InGaZnO4 in a low-density amorphous state at 4.75 g/cm³, In atom (neighbours O at 2.06, 2.07, 2.12, 2.20 and 2.21 Å; nearest metal Ga at 2.92 Å; 2.49 Å from the defect) at an O vacancy holding two H (charge +1; as two H on metals; the missing O was bonded to 2 In and 1 Ga; nearest metals Ga at 1.7 Å, In at 2.0 Å, In at 2.4 Å, Ga at 3.3 Å and Zn at 3.9 Å) by DFT-r2SCAN (remark: a learned potential made the glass; the structure isn't a minimum in HSE06; this form is never the stable one in HSE06) → integrated s spin density within the atom's PAW sphere -0.005 electrons, p-orbital spin population in the atom's PAW sphere -0.002 electrons, d-orbital spin population in the atom's PAW sphere 0.004 electrons